First-principles data

YScPt (space group P31m, #157), Hf on the Y site (HfY), 1 in 9 by PBEsol -> electronic density of states near the Fermi level (within about 0.4 eV) 0.955 states/eV per atom
V₁₁Ir (space group C2/m, #12), neutral vanadium vacancy defect (Va_V) (site 1 of 5), 24-atom cell by HISS+SOC -> electronic density of states near the Fermi level (within about 0.4 eV) 0.867 states/eV per atom
Ni₃InSnSe₂ (space group R-3m, #166), neutral Se self-interstitial (Seᵢ), 28-atom cell by HSE06 -> electronic density of states near the Fermi level (within about 0.4 eV) 0.287 states/eV per atom
CaSn₂ (space group R-3m, #166) by rev-vdW-DF2 -> electronic density of states near the Fermi level (within about 0.4 eV) 0.191 states/eV per atom
BaLa₂Co (space group R3m, #160) by HISS -> electronic density of states near the Fermi level (within about 0.4 eV) 0.831 states/eV per atom
SnSi7C2 (space group Cm), neutral Si vacancy (site 7 of 7), 30-atom cell by optB86b-vdW -> electronic density of states near the Fermi level (within about 0.4 eV) 0.126 states/eV per atom
Fe₃CoPtNi₃ (space group Fmmm, #69), neutral antisite Fe on the Ni sublattice (FeNi) (site 3 of 3), 32-atom cell by HSE06 -> electronic density of states near the Fermi level (within about 0.4 eV) 0.280 states/eV per atom, spin polarization near E_F -36.01 %, net spin magnetisation per cell 57.7 Bohr magnetons, maximum spin magnetic moment on a single atom 3.352 Bohr magnetons
YCuZn (space group P31m, #157), Al on the Zn site (AlZn), 1 in 9 by SOGGA -> electronic density of states near the Fermi level (within about 0.4 eV) 0.693 states/eV per atom
CuZr₂Sb₃ (space group P-4m2, #115), Ge on the Sb site (GeSb) (8-fold site), 1 in 12 by PBEsol -> electronic density of states near the Fermi level (within about 0.4 eV) 0.588 states/eV per atom
La₃PSe₂ (space group P-3m1, #164), neutral Se vacancy defect (VSe), 24-atom cell by r²SCAN -> electronic density of states near the Fermi level (within about 0.4 eV) 0.546 states/eV per atom
Au₁₂Ge (space group Im-3, #204) by PBEsol (remark: doubtful) -> electronic density of states near the Fermi level (within about 0.4 eV) 0.361 states/eV per atom
Ra₂ScPtO₆ (space group Fm-3m, #225), neutral O self-interstitial (Oᵢ), 40-atom cell by LDA -> electronic density of states near the Fermi level (within about 0.4 eV) 0.467 states/eV per atom
Mg2Hf3ZrIn2 (space group Fmmm) by r²SCAN -> electronic density of states near the Fermi level (within about 0.4 eV) 0.759 states/eV per atom, MgZr₂In–MgHf₂In mixing energy (P4/mmm endmembers as reference) -0.943 meV per atom
La₆Sn₂Te₃S (space group P-1, #2), K on the La site (KLa) (next to 2 S, 1 Sn and 3 Te), 1 in 18 by r²SCAN -> electronic density of states near the Fermi level (within about 0.4 eV) 0.349 states/eV per atom
Zr₂Pd₂Cu₂GaAl (space group P-4m2, #115), In on the Pd site (InPd), 12.5% In by TM -> electronic density of states near the Fermi level (within about 0.4 eV) 0.318 states/eV per atom
NbMo₂Pt₄Al₄ (space group Cm, #8) by HSEsol (remark: doubtful: the average over energy may be far from the value at the Fermi level itself, and can even change the other way) -> electronic density of states near the Fermi level (within about 0.4 eV) 0.318 states/eV per atom
MoPd₆Al (space group P4/mmm, #123), W on the Mo site (WMo), 1 in 4 by PBEsol -> electronic density of states near the Fermi level (within about 0.4 eV) 0.646 states/eV per atom, spin polarization near E_F 14.58 %, net spin magnetisation per cell 2.521 Bohr magnetons, maximum spin magnetic moment on a single atom 0.651 Bohr magnetons
SrLaAuIn (space group F-43m) by HSE12s -> electronic density of states near the Fermi level (within about 0.4 eV) 0.581 states/eV per atom
Sr2IrCu3Ga4 (space group P-4m2), neutral Xe interstitial, 30-atom cell by HSE06 -> electronic density of states near the Fermi level (within about 0.4 eV) 0.338 states/eV per atom
HfMoFe₄ (space group F-43m, #216) by PBEsol -> electronic density of states near the Fermi level (within about 0.4 eV) 1.398 states/eV per atom, spin polarization near E_F -2.01 %, maximum spin magnetic moment on a single atom 1.170 Bohr magnetons
HfMoO₄ (space group Cmmm, #65) by r2SCAN+D3(BJ)-ATM (remark: doubtful: the average over energy may be far from the value at the Fermi level itself, and can even change the other way) -> electronic density of states near the Fermi level (within about 0.4 eV) 0.279 states/eV per atom
Ge₉Si₂C (space group P3m1, #156) by r²SCAN -> electronic density of states near the Fermi level (within about 0.4 eV) 0.075 states/eV per atom
Ti₇Nb₃Ga₃Sb₃ (space group P-62m, #189) by HSE06 -> electronic density of states near the Fermi level (within about 0.4 eV) 0.587 states/eV per atom
Ru2Pt5AgAl7 (space group Cm), Si substituting for Al (site 4 of 7), 1 in 21 by OFR2 (remark: doubtful: the cells may differ in a second way, such as a distortion that only some of them made, so their differences needn't come from the stated change) -> electronic density of states near the Fermi level (within about 0.4 eV) 0.512 states/eV per atom
HfTi₂Ni₂Si₃ (space group Pm, #6) by WC -> electronic density of states near the Fermi level (within about 0.4 eV) 0.829 states/eV per atom
ScRhCuSi₂ (space group I-4m2, #119) by PBEsol -> electronic density of states near the Fermi level (within about 0.4 eV) 0.574 states/eV per atom
Sr₂MnPt₃Si₄ (space group P-4m2, #115), Ga on the Si site (GaSi) (site 3 of 3), 12.5% Ga by HSE06 -> electronic density of states near the Fermi level (within about 0.4 eV) 0.360 states/eV per atom, spin polarization near E_F 5.30 %, net spin magnetisation per cell 7.416 Bohr magnetons, maximum spin magnetic moment on a single atom 4.146 Bohr magnetons
A15 Ti₃Ir (space group Pm-3n, #223), Mg on the Ir site (MgIr), 25% Mg by SCAN+rVV10 -> electronic density of states near the Fermi level (within about 0.4 eV) 1.326 states/eV per atom
Ti₃Co₄Cu (space group R-3m, #166), neutral Co vacancy defect (VCo) (next to 6 Co, 1 Cu and 7 Ti), 32-atom cell by LDA -> electronic density of states near the Fermi level (within about 0.4 eV) 0.727 states/eV per atom
Ag₅In₃ (space group Cmmm, #65), Pt on the Ag site (PtAg) (site 1 of 3), 1 in 20 by optB88-vdW -> electronic density of states near the Fermi level (within about 0.4 eV) 0.325 states/eV per atom
Ta₃Ru₃GeSi₂ (space group P-62m, #189) by AM05 -> electronic density of states near the Fermi level (within about 0.4 eV) 0.625 states/eV per atom
Fe₂PtNi₂ (space group P4mm, #99), Al on the Ni site (AlNi) (site 1 of 4), 12.5% Al by LDA -> electronic density of states near the Fermi level (within about 0.4 eV) 1.043 states/eV per atom, spin polarization near E_F -34.51 %, net spin magnetisation per cell 25.27 Bohr magnetons, maximum spin magnetic moment on a single atom 2.608 Bohr magnetons